Formula  Space group  System  Method  Ionization potential (IP) [eV]  measured
SnCl4  P2_1/c, no. 14  (100) face  r²SCAN+rVV10  8.1  -
antifluorite Ca2Si  -  (111) face  r²SCAN+rVV10  2.9  -
Lu2HgS4  P-1, no. 2  (001) face  r²SCAN+rVV10  6.4  -
CaLaTeI3  P2_1/m, no. 11  (001) face  r²SCAN+rVV10  6.1  -
Cs2YbI2Br2  Cmmm, no. 65  (201) face  r²SCAN+rVV10  1.9  -
CsInBr2  Cmcm  (010) surface  r²SCAN+rVV10  3.5  -
AcB2P2O2N5  Pmn2_1, no. 31  (110) face  r2SCAN  4.7  -
pre-perovskite PbTiO3  I4/m  (110) surface  r²SCAN+rVV10  5.3  PbTiO3 (P4mm): ionisation energy = 6.9 eV (valence band maximum relative to vacuum)
Cs2PbO2  P21/c  (010) surface  r²SCAN+rVV10  3.4  -
LaSi2P2N7  Pmn2_1, no. 31  (010) face  r2SCAN  5.7  -
SrAgSF  P4/nmm, no. 129  (102) face  r2SCAN  4.2  -
α-HfNBr  -  (001) face  r²SCAN+D4  6.4  -